We ran r2SCAN-D4//ωB97X-D3(BJ) on the gas-phase ion-pair formation e⁻ + Hf(MeCp)(NMe2)2 → Hf(NMe2)2⁺ + MeCp⁻ + e⁻ (remark: not checked against measurements) and found that its thermochemical threshold energy at 0 K is 8.24 eV.
We ran r2SCAN-D4//ωB97X-D3(BJ) on the gas-phase dissociative electron attachment e⁻ + SnMe3(NEt2) → SnMe2(NEt2) + CH3⁻ (remark: not checked against measurements) and found that its thermochemical threshold energy at 0 K is 2.61 eV.
When the polar dissociation of an isolated AlCl₂(NH₃) molecule to AlCl₂⁻ and NH₃⁺ by electron impact is calculated with B2GP-PLYP-D3(BJ)//ωB97X-D3(BJ) (remark: not checked against measurements), the thermochemical threshold energy at 0 K is 8.95 eV.
When electron attachment to an isolated WCl₂(OH) molecule with dissociation into neutral WCl₂ and the OH⁻ anion is calculated with r2SCAN-D4//ωB97X-D3(BJ) (remark: not checked against measurements; a ground state's spin is unsure), the thermochemical threshold energy at 0 K is 3.23 eV.
We ran r2SCAN-D4//ωB97X-D3(BJ) on the gas-phase dissociative electron attachment e⁻ + RhH(PF3)4 → Rh(PF3)4⁻ + H (remark: not checked against measurements) and found that its thermochemical threshold energy at 0 K is -0.68 eV.
When the gas-phase dissociative electron attachment e⁻ + Ga(iPr) → Ga⁻ + iPr is calculated with PBE0-D3(BJ)//ωB97X-D3(BJ) (remark: not checked against measurements; an atom's spin-orbit lowering may be too small), the thermochemical threshold energy at 0 K is 1.80 eV.
We ran ωB97M-V//ωB97X-D3(BJ) on the gas-phase dissociative ionization e⁻ + TiEtCl3 → TiEtCl2⁺ + Cl + 2 e⁻ (remark: not checked against measurements) and found that its thermochemical threshold energy at 0 K is 11.80 eV.
When the gas-phase dissociative electron attachment e⁻ + AlH2(OSiMe3) → AlH(OSiMe3) + H⁻ is calculated with B2GP-PLYP-D3(BJ)//ωB97X-D3(BJ) (remark: not checked against measurements), the thermochemical threshold energy at 0 K is 2.99 eV.
We ran B2GP-PLYP-D3(BJ)//ωB97X-D3(BJ) on the gas-phase reaction e + Nb(SiH₃)F₄ → SiH₃⁺ + NbF₄ + 2e (remark: not checked against measurements) and found that its thermochemical threshold energy at 0 K is 9.85 eV.
When the gas-phase dissociative electron attachment e⁻ + GeMe3(iPr) → GeMe3 + iPr⁻ is calculated with B2GP-PLYP-D3(BJ)//ωB97X-D3(BJ) (remark: not checked against measurements), the thermochemical threshold energy at 0 K is 3.49 eV.
We ran PBE0-D3(BJ)//ωB97X-D3(BJ) on dissociative electron capture by gaseous RuH₂(CO)₃ to give RuH(CO)₃⁻ and atomic hydrogen (remark: not checked against measurements) and found that its thermochemical threshold energy at 0 K is 0.60 eV.
We ran CCSD(T)//ωB97X-D3(BJ) on the gas-phase dissociative electron attachment e⁻ + SnMeBr2 → SnMeBr⁻ + Br (remark: not checked against measurements) and found that its thermochemical threshold energy at 0 K is 0.65 eV.
When the gas-phase reaction e + Rh(PF₃)₄ → PF₃⁺ + Rh(PF₃)₃ + 2e is calculated with B2GP-PLYP-D3(BJ)//ωB97X-D3(BJ) (remark: not checked against measurements), the thermochemical threshold energy at 0 K is 12.74 eV.
We ran r2SCAN-D4//ωB97X-D3(BJ) on the gas-phase dissociative electron attachment e⁻ + GaBr3(OMe2) → GaBr3⁻ + Me2O (remark: not checked against measurements) and found that its thermochemical threshold energy at 0 K is -1.18 eV.
When dissociative ionization of gaseous BH₂F into BHF + H⁺ + 2 e⁻ by electron impact is calculated with CCSD(T)//ωB97X-D3(BJ) (remark: not checked against measurements), the thermochemical threshold energy at 0 K is 18.06 eV.
When dissociative ionization of gas-phase GeHFCl by electron impact to give GeHF⁺ + Cl + 2e⁻ is calculated with B2GP-PLYP-D3(BJ)//ωB97X-D3(BJ) (remark: not checked against measurements), the thermochemical threshold energy at 0 K is 12.24 eV.